Calculations on GaAs (F-43m) at a substitutional B doping level of 6.9×10²⁰ cm⁻³ (Ga-site dopant fraction x = 3.12%) (neutral dopants arranged periodically, fixed undoped r2SCAN cell, without spin-orbit interaction) with TASK on r2SCAN geometries (remark: not checked against measurements) yield a CB velocity ratio (doped/undoped, corrected for zone folding, at the E_F expected for 1 e⁻ per dopant) of 0.99, a spectral weight of the unfolded conduction band at the hypothetical E_F for n = N_dopant of 82 %, a B character of the conduction band at the Fermi level corresponding to one electron per dopant of 4.3 % and a pre-doping CB weight on the replaced atom at E_F for 1 e⁻ per dopant of 1.9 %. Calculations on 2H-CdSe (P6₃mc) doped with I at 6.25% of the Se sites (1.1×10²¹ I per cm³) (periodic doping, neutral charge state, lattice vectors held at pristine r2SCAN+rVV10 values, SOC off) with TASK on r2SCAN geometries (remark: not checked against measurements) yield a band velocity at the Fermi surface normalized to the undoped band's (corrected for the dopant array's band folding) of 1, a spectral weight of the band crossing E_F after unfolding of 94 %, an iodine admixture in the band at the Fermi energy of 2.1 % and a replaced-atom character of the undoped band at the Fermi surface of 3.0 %. Calculations on Ge (Fd-3m) with Pb on 0.781% of the Ge sites (3.4×10²⁰ cm⁻³) (periodic array of neutral dopants, at the undoped r2SCAN lattice, no spin-orbit coupling, conduction band edge taken at L) with LAK on r2SCAN geometries (remark: not checked against measurements) yield a CB velocity ratio (doped/undoped, corrected for zone folding, at the E_F expected for 1 e⁻ per dopant) of 1, a spectral weight of the unfolded conduction band at the hypothetical E_F for n = N_dopant of 99 %, a Pb character of the conduction band at the Fermi level corresponding to one electron per dopant of 0.6 % and a pre-doping CB weight on the replaced atom at E_F for 1 e⁻ per dopant of 0.8 %. Calculations on the F-43m phase of BAs with Si-for-B substitution at 6.25% of the B positions (doping level 2.3×10²¹ cm⁻³) (neutral dopants arranged periodically, fixed undoped r2SCAN cell, without spin-orbit interaction) with DFT-r2SCAN (remark: not checked against measurements) yield a band velocity at the Fermi surface normalized to the undoped band's (corrected for the dopant array's band folding) of 0.99, a spectral weight of the band crossing E_F after unfolding of 97 %, a silicon admixture in the band at the Fermi energy of 6.6 % and a replaced-atom character of the undoped band at the Fermi surface of 2.8 %. With DFT-r2SCAN, we obtain for Zn2SnO4 (P4122) with W on 12.5% of the Zn sites (3.1×10²¹ cm⁻³) (periodic array of neutral dopants, site beside 6 O, at the undoped r2SCAN lattice, site symmetry 2, no spin-orbit coupling) (remark: not checked against measurements) a band velocity at the Fermi surface normalized to the undoped band's (corrected for the dopant array's band folding) of 0.92, a spectral weight of the band crossing E_F after unfolding of 95 %, a tungsten admixture in the band at the Fermi energy of 2.5 % and a replaced-atom character of the undoped band at the Fermi surface of 1.9 %. With LAK on r2SCAN+rVV10 geometries, we obtain for antimony-doped 2H-MoTe2 (P63/mmc) at a doping concentration of 1.6×10²¹ cm⁻³ (6.25% of Te sites) (bulk layered material, ordered neutral dopants, lattice constants fixed at pristine r2SCAN+rVV10 values, SOC neglected) (remark: not checked against measurements; its carriers are neither clearly free nor bound) a v/v_0 of the valence band, unfolded, at the energy one hole per dopant would reach of 0.82, a retained unfolding weight (valence band, at the level for 1 hole per dopant) of 55 %, an atom-projected Sb fraction of the valence band at E_F for a hole density equal to the dopant density of 8.2 % and a valence-band projection onto the replaced host atom prior to doping, at the Fermi level of one hole per dopant of 1.2 %. Calculations on GaSb (F-43m) at a substitutional Zn doping level of 2.7×10²⁰ cm⁻³ (Ga-site dopant fraction x = 1.56%) (periodic doping, neutral charge state, lattice vectors held at pristine r2SCAN+rVV10 values, SOC off) with TASK on r2SCAN geometries (remark: not checked against measurements) yield a band velocity at the Fermi surface normalized to the undoped band's (corrected for the dopant array's band folding) of 0.99, a spectral weight of the band crossing E_F after unfolding of 98 %, a zinc admixture in the band at the Fermi energy of 0.8 % and a replaced-atom character of the undoped band at the Fermi surface of 0.3 %. Calculations on InAlP2 (P-4m2) with Mg on 12.5% of the In sites (1.4×10²¹ cm⁻³) (ordered alloy, periodic array of neutral dopants, at the undoped r2SCAN lattice, no spin-orbit coupling) with HSE06 on r2SCAN geometries (remark: not checked against measurements) yield a band velocity at the Fermi surface normalized to the undoped band's (corrected for the dopant array's band folding) of 0.94, a spectral weight of the band crossing E_F after unfolding of 92 %, a magnesium admixture in the band at the Fermi energy of 1.1 % and a replaced-atom character of the undoped band at the Fermi surface of 2.2 %.